* aqueous conversion of [MoF2(OH)4]²⁻ (octahedral, triplet) to [MoOF2(OH)2]²⁻ (trigonal bipyramidal, singlet), balancing H2O in the liquid state: r2SCAN-D4/SMD//B3LYP-D4 with no outer waters (remark: not checked against measurements) ΔG⦵ at 25 °C 58.4 kJ/mol
* amorphous InGaZnO4, In atom (bonded to 5 O at 2.03 to 2.22 Å), melt-quench model no. 1, without defects: r2SCAN with semicore states (remark: such values missed their lab check, which had only other elements; a learned potential made the glass) ¹¹⁵In NQCC (C_Q) 204 MHz